## gas-phase dissociative ionization e⁻ + AlMe3(AsH3) → AlMe2(AsH3) + CH3⁺ + 2 e⁻
r2SCAN-D4//ωB97X-D3(BJ) results
remark: not checked against measurements
thermochemical reaction threshold ΔE(0 K): 13.37 eV

## elementary step SiClF3* + * → SiClF2* + F* on tetragonal WSi2(112) with Si termination
rev-vdW-DF2 results
remark: this method missed its lab check
ETS − EIS, with the adsorbed reactant as initial state: 0.74 eV
ETS − E(gas-phase reactant): 0.46 eV

## SiMe3(NMe2) adsorbed on dried amorphous SiO2, with strained, exposed Si and 1.4 free OH per nm², coverage 0.69 per nm², intact
RPA+rSE@PBEsol//r2SCAN+rVV10 results
remark: not checked against measurements; one small patch, and a learned potential made the glass; the surface is metastable, as it has a lower form
adsorption energy E_ads (negative = exothermic): -1.91 eV

## the reaction CH3NH2* → CH3* + NH2* on Ru(10-11)
harmonic transition-state theory on rev-vdW-DF2 results
remark: this method missed its lab check on barriers
200 °C forward rate constant, log10(k/s⁻¹): -3.4
300 °C forward rate constant, log10(k/s⁻¹): -0.5
400 °C forward rate constant, log10(k/s⁻¹): 1.5
base-10 logarithm of the per-site reverse rate constant in s⁻¹ at 300 °C and unit coverages: -8.4
log10 of the reactive sticking probability at 300 °C: -5.1